We ran HSE06 on r2SCAN geometries on an O atom (bonded to 2 In and 2 Zn; 3.39 Å from the defect) at interstitial H (charge -1; as a hydroxyl; nearest metals Zn at 2.5 Å, In at 2.7 Å, In at 2.9 Å, Zn at 3.0 Å and In at 3.4 Å) in amorphous InGaZnO4 with a low mass density of 5.24 g cm⁻³ (remark: such values missed their lab check; a learned potential made the glass; the structure isn't a minimum in HSE06; it may ionize in a larger cell; metals trap two of the electrons, and in HSE06 such forms are almost never as stable as charge +1; the sign means little, as η is near 1) and found that its ¹⁷O NMR quadrupolar coupling parameter C_Q is -3.04 MHz.